DFT results

| crystal | case | method | remark | solution energy (taking up β-Ga2O3 and giving off corundum) [eV per Ga] | doping-induced change in the vacuum level difference (dopant-side surface minus opposite surface) [eV] |
|---|---|---|---|---|---|
| free-standing α-Al2O3(0001) thin film (corundum, R-3c, 7 cation layers) | Miller-indexed on a 4.8 × 4.8 × 13.0 Å cell, 2×2 surface supercell, no adsorbates, 1 Ga replacing Al per 78 Å² cell in the first subsurface cation layer | r2SCAN+rVV10 | not checked against measurements | 0.169 | -0.01 |